DFT results

Compound; Space group; System; Functional; net magnetic moment μ [μB per atom]
Ru2Co2NiSi10; -; (110)-oriented film, about 9 Å thick (on the ordered crystal's own axes), with V for the outermost Co; DFT-r2SCAN; 0.12
tetragonal Hf5Fe4Ga; P4/mmm, no. 123; (101) facet, 9.2 Å film; DFT-HSE06; 0.50